Simulation summary

Compound, Space group, Case, Method, Remark, Result
tetragonal rutile tin(IV) oxide, -, substitutional aluminum impurity at the tin site (AlSn), DD-RSH-CAM, this charge state isn't settled, "minimum Al–O interatomic distance in charge state +3 1.74 Å; distance of the Al atom from the lattice site, charge +3 0.60 Å"
MgO, Fm-3m, "C on O's site, charge -1, spin 1/2, about D3d symmetry, nucleus: Mg with 5 O at 2.10 to 2.17 Å and 1 C at 2.11 Å, 2.11 Å from the atom with the most spin, mean of 6 alike", hybrid DFT (HSE06), -, ²⁵Mg NQCC -11.2 MHz; quadrupolar asymmetry parameter ηQ 0.10; Voronoi spin population of the atom 0.029 electrons; spin-up minus spin-down s occupation in the atom's PAW sphere 0.004 electrons; p-projected spin magnetization within the atom's PAW sphere 0.005 electrons; Nd↑ − Nd↓ in the atom's PAW sphere 0.003 electrons
monoclinic hafnium(IV) oxide, -, "tantalum at an interstitial site (Ta_{i}), net magnetization 1 μB (q = +4), 0 μB (q = +3)", HISS, the spin is unsure; an unsure charge correction; the host also self-traps holes; such values missed their lab check, "vertical PL energy, valence band hole captured by the defect at q = +3 2.87 eV; vertical optical transition energy for hole ionization at q = +4 4.53 eV"
bixbyite diindium trioxide, Ia-3, "substitutional yttrium impurity at the indium site (YIn), charge +1, spin 1/2, on the In site with 6 O at a mean 2.19 Å, about C2 symmetry, nucleus: Y with 6 O at 2.19 to 2.30 Å, part of the defect, 3.69 Å from the atom with the most spin", r²SCAN on HSE06 geometries, -, Voronoi spin population of the atom 0.000 electrons
annealed fcc Ir(111) surface with 3.9 randomly deposited O atoms per nm², -, "mean of 2 realizations, slab cross-section 102 Å²", PBEsol + Boltzmann transport, the same calculation in r2SCAN missed its lab check, "non-specularity 1 − p of electron scattering (0 if specular) 0.917; thickness-normalized surface resistivity contribution, Δρ·t per surface, thick film 5.39 μΩ cm nm"
β-ZrF4(100) decorated with a single ZrF4 unit, -, "reaction Zr* + F* + Al(CH3)3(g) → Zr(CH3)* + AlF(CH3)2(g) at the added Zr atom (originally bonded to 6 F), surface unit cell of 1.54 nm²", rev-vdW-DF2//r²SCAN+rVV10, not checked against measurements, ΔE_uptake of the ligand 0.26 eV
"Cl-adsorbed Ge(100) (θ = 4.7 Cl/nm², clean starting surface: p(2×2), buckled dimers)", -, "reaction HCl(g) → Cl(surface) + 1/2 H2(g), surface unit cell of 1.28 nm²", HSE06//r²SCAN+rVV10, r2SCAN+rVV10 missed its lab check on metals, average reaction energy from zero to this coverage -1.08 eV
the aqueous cleavage of the Si-N bond of Si(NH2)2F-NHSiH3 (a cluster model of silicon nitride) by water (helped by H2SO4), -, "3 further explicit waters, etchant at 1 mol/L, its parts already together, associative path", PBE0-D3(BJ)/SMD//B3LYP-D4, this method missed its lab check, "relative Gibbs energy of the pre-reactive complex (25 °C, separated reactants as zero) -5.8 kJ mol⁻¹; Gibbs free energy of the first intermediate (adduct) relative to the separated reactants at 25 °C -37.0 kJ mol⁻¹; ΔG‡ of TS2 (2 H transfers) measured from the separated reactants at 25 °C -28.2 kJ mol⁻¹; G_rel of intermediate 2 (adduct, 25 °C, reference: reactants at infinite separation) -61.0 kJ mol⁻¹; ΔG‡ for Si-O bond formation via TS3 measured from the separated reactants at 25 °C -46.1 kJ mol⁻¹; Int3 adduct free energy vs. free reactants (25 °C) -66.3 kJ mol⁻¹"